Simulation summary

| Crystal | System | Functional | Remark | Total energy relative to the AbbA BaC-stacked bilayer [meV per unit cell] | vdW gap d<sub>vdW</sub> (atomic plane to atomic plane) [angstrom] | out-of-plane potential difference (top minus bottom, in vacuum) [mV] |
|---|---|---|---|---|---|---|
| a bilayer of ZrSSe (S-Zr-Se from the bottom) on GaSe with its upper layer shifted 5/6 of the cell's long diagonal from AbbA AcB stacking | sites lettered from the bottom, anions in capitals, strained to a common lattice, AbbA BaC is at 1/3 | r²SCAN+rVV10 | not checked against measurements | 34.42 | 3.481 | -165.8 |